formula & space group & system & theory & result \\
\hline
PbSi$_{2}$CGe$_{2}$ & P3m1 & - & PET-MAD-S 1.6 (machine-learned potential) & C44 39.03 GPa \\
Nb$_{4}$AsP$_{3}$ & C2 & -2% uniaxial deformation along [010] & PBE & cell parameter a 4.801 Å; cell parameter along the b axis 11.27 Å; unit cell dimension c 4.801 Å; density 6.899 g/cm³; average nearest-neighbor distance 2.539 Å; smallest first-neighbour distance of niobium 2.518 Å \\